{"compound": "Rh₃BaGe₂", "space_group": "Imma", "method": "optPBE-vdW", "density of states within about 0.4 eV of the Fermi level [states/eV per atom]": 0.413}
{"compound": "Co₈Nb₂TaTi", "space_group": "P-4m2", "system": "substitutional tungsten on the niobium site, 1 in 4", "method": "GGA-PBEsol", "density of states within about 0.4 eV of the Fermi level [states/eV per atom]": 1.470, "spin polarisation near the Fermi level [%]": -7.12, "largest spin moment on one atom [μB]": 0.284}
{"compound": "Pt₃NbCa₂Ge₄", "space_group": "C222", "method": "GGA-PBEsol", "density of states within about 0.4 eV of the Fermi level [states/eV per atom]": 0.452}
{"compound": "Al₆TiTa₂₃C₁₈", "space_group": "P31m", "method": "HSE", "density of states within about 0.4 eV of the Fermi level [states/eV per atom]": 0.256}
{"compound": "D024 Pd₃Ti", "system": "substitutional niobium on the titanium site (site 1 of 2), 1 in 12", "method": "r2SCAN+SOC", "density of states within about 0.4 eV of the Fermi level [states/eV per atom]": 0.500}
{"compound": "Sn2AsTe", "space_group": "R-3m", "system": "I substituting for Te, 1 in 7", "method": "r²SCAN", "density of states within about 0.4 eV of the Fermi level [states/eV per atom]": 0.433}
{"compound": "Au₃Pt", "space_group": "Pmm2", "system": "neutral interstitial carbon, 32-atom cell", "method": "HSE", "density of states within about 0.4 eV of the Fermi level [states/eV per atom]": 0.292}
{"compound": "α-Al₃Y", "system": "substitutional silicon on the aluminum site, 1 in 18", "method": "r²SCAN", "density of states within about 0.4 eV of the Fermi level [states/eV per atom]": 0.260}
{"compound": "rock-salt InTe", "system": "substitutional arsenic on the indium site, 3.7% As", "method": "GGA-PBEsol", "remark": "doubtful", "density of states within about 0.4 eV of the Fermi level [states/eV per atom]": 0.473}
{"compound": "TaNbMoP3", "space_group": "Cm", "system": "neutral Mo-on-Ta antisite, 36-atom cell", "method": "HSE", "density of states within about 0.4 eV of the Fermi level [states/eV per atom]": 0.344}
{"compound": "Nb6CP2", "space_group": "C2/m", "method": "DFT-LDA", "density of states within about 0.4 eV of the Fermi level [states/eV per atom]": 0.469}
{"compound": "Zn₅Ag₂Ir", "space_group": "C2/m", "method": "N12", "density of states within about 0.4 eV of the Fermi level [states/eV per atom]": 0.298}
{"compound": "HfTa4C5", "space_group": "I4/m", "system": "B substituting for C (next to 2 Hf and 4 Ta), 1 in 15", "method": "MS1", "density of states within about 0.4 eV of the Fermi level [states/eV per atom]": 0.287}
{"compound": "CoIr₂Ti₄", "space_group": "R-3m", "system": "neutral antisite cobalt on the iridium sublattice, 28-atom cell", "method": "HSE", "density of states within about 0.4 eV of the Fermi level [states/eV per atom]": 0.509, "spin polarisation near the Fermi level [%]": 20.55, "largest spin moment on one atom [μB]": 1.830}
{"compound": "Ga₂Nb₄BC", "space_group": "P-31m", "method": "revTPSS", "density of states within about 0.4 eV of the Fermi level [states/eV per atom]": 0.368}
{"compound": "Mg4In5Ga", "space_group": "P-1", "system": "neutral In vacancy (next to 1 Ga, 4 In and 7 Mg), 30-atom cell", "method": "HSE", "density of states within about 0.4 eV of the Fermi level [states/eV per atom]": 0.348}